compound & case & method & remark & result \\
\hline
Mo(110) slab with adsorbed atomic Si & - & RPBE//rev-vdW-DF2 & the same calculation in rev-vdW-DF2 missed its lab check & E$_{form}$ using SiH$_{4}$ gas and H$_{2}$ gas as references -0.89 eV \\
rutile germanium dioxide & Si$_{\mathrm{Ge}}$, neutral, 1e20 defects/cm³, averaged over directions & r2SCAN + T-matrix and Boltzmann transport & this method missed its lab check & phonon thermal conductivity degradation (T = 300 K) 7.3 %; extra thermal resistivity at T = 300 K 1.5 m K/kW \\
(110)-oriented silicon in which every top surface atom carries one H atom & etch step (*Si)(*SiH)2SiH + CF2(g) → (*SiH)2SiH-CF2-*Si (CF2 inserting into the Si-Si back bond), 1.25 nm² cell & transition-state theory on HSE06-D3(BJ)//r2SCAN+rVV10 with a CCSD(T) cluster correction & r2SCAN+rVV10 missed its lab check on barriers & log10 of the reaction rate per free site in s⁻¹ from the gas phase at 1 Torr and 25 °C -28.4; log10 of the reaction rate per free site in s⁻¹ from the gas phase at 1 Torr and 250 °C -15.7; log10 of the reaction rate per free site in s⁻¹ from the gas phase at 1 Torr and 600 °C -8.8; log base 10 of the per-second reaction rate constant of the adsorbed species at 25 °C -20.3 \\
SiF/CoSi$_{2}$(111) adlayer system with Si termination & 1.12 nm² cell & RPBE//rev-vdW-DF2 & not checked against measurements & adlayer energy of formation normalized per adsorbate, 0.9 adsorbates per nm², reference gases HF, SiH$_{4}$ and H$_{2}$ -1.50 eV; adlayer energy of formation normalized per adsorbate, 3.6 adsorbates per nm², reference gases HF, SiH$_{4}$ and H$_{2}$ -1.37 eV; adlayer energy of formation normalized per adsorbate, 5.4 adsorbates per nm², reference gases HF, SiH$_{4}$ and H$_{2}$ -1.33 eV; adlayer energy of formation normalized per adsorbate, 8.1 adsorbates per nm², reference gases HF, SiH$_{4}$ and H$_{2}$ -1.27 eV; adlayer energy of formation normalized per adsorbate, 9.0 adsorbates per nm², reference gases HF, SiH$_{4}$ and H$_{2}$ -1.15 eV; adlayer energy of formation normalized per adsorbate, 9.9 adsorbates per nm², reference gases HF, SiH$_{4}$ and H$_{2}$ -1.03 eV \\
a-Al$_{2}$O$_{3}$ with a surface OH coverage of 7.2 per nm² & MoO2Br2 adsorbed on a full inhibitor layer of (dimethylamino)trimethylsilane (bound by SiMe3(NMe2) + H* → SiC3H9* + C2H7N; 2.7 per nm²), less one molecule per cell,, 1.11 nm² cell & ωB97M-V//r2SCAN+rVV10 & not checked against measurements; one patch of a glass that a learned potential made; the slab has a lower form & ΔE$_{ads}$ for the molecularly adsorbed state (negative = stable) -1.43 eV \\
alpha-quartz silica & H$_{\mathrm{i}}$–C$_{\mathrm{Si}}$, charge +1, C1 symmetry, atom: the defect's H, with 1 O as neighbours & r2SCAN meta-GGA & - & maximum eigenvalue of the atom's 3×3 on-site Hessian block (all other atoms frozen) 47.5 eV/Å²; on-site force constant along the intermediate principal axis (all other atoms fixed) 3.47 eV/Å²; on-site IFC (softest axis, other atoms fixed) 0.73 eV/Å²; harmonic ZPE(H) − ZPE(D) 88 meV \\
SiCl(CH$_{3}$)$_{3}$ + AlH$_{3}$ → SiHCl(CH$_{3}$)$_{2}$ + AlH$_{2}$(CH$_{3}$) (gas-phase ligand exchange) & - & ωB97X-D3(BJ) & - & entropy of activation at 298 K and 1 bar (singlet pathway, from separated reactants) -152.1 J/(mol K); zero-point energy of the singlet transition state relative to the separated reactants 13.5 kJ/mol \\
4H-silicon carbide & Ni$_{\mathrm{i}}$, 4H polytype, charge +2, spin 1, about C3v symmetry, nucleus: Ni with 6 C at 2.08 to 2.26 Å and 6 Si at 2.15 to 2.56 Å, part of the defect and with the most spin & PBEsol on HSE06 geometries & transition-metal guests' couplings missed their lab check; much of the isotropic part may be the PAW potential's error; the orbital term is left out, and may be large & ⁶¹Ni isotropic hyperfine coupling constant a$_{iso}$ 36.9 MHz \\
the gas-phase dissociative ionization e⁻ + IrCl2(OH) → IrCl(OH)⁺ + Cl + 2 e⁻ & - & ωB97M-V//ωB97X-D3(BJ) & not checked against measurements; includes a large, rough spin-orbit shift; a ground state's spin is unsure; spin-contaminated & thermochemical threshold E$_{th}$(0 K) 12.11 eV \\
amorphous InGaZnO4 of low density (4.75 g/cm³) & In atom (bonded to 5 O at 2.08 to 2.22 Å), defect-free, quenched sample 4 & r2SCAN with semicore states & such values missed their lab check, which had only other elements; a learned potential made the glass & quadrupole coupling constant C_Q of ¹¹⁵In -291 MHz \\
addition WO$_{2}$Cl$_{2}$(g) + H$_{2}$(g) → WH(O)(OH)Cl$_{2}$(g) & - & transition-state theory with Eckart tunneling on ωB97M-V//ωB97X-D3(BJ) & not checked against measurements; may be far slower at low pressure & log10 per-collision reaction probability (HPL, 100 °C) -23.7; log10 per-collision reaction probability (HPL, 200 °C) -19.6; log10 per-collision reaction probability (HPL, 300 °C) -16.9; log10 per-collision reaction probability (HPL, 400 °C) -14.9 \\
gaseous CCl2Br2 & name: dibromodichloromethane & binary-encounter-Bethe (BEB) theory on Hartree-Fock orbitals with an ωB97M-V threshold & not checked against measurements & electron collisional ionisation rate coefficient in a Maxwellian plasma with kT_e = 2 eV 3e-16 m³/s; electron collisional ionisation rate coefficient in a Maxwellian plasma with kT_e = 3 eV 2.8e-15 m³/s; electron collisional ionisation rate coefficient in a Maxwellian plasma with kT_e = 5 eV 2e-14 m³/s; electron collisional ionisation rate coefficient in a Maxwellian plasma with kT_e = 10 eV 1.1e-13 m³/s \\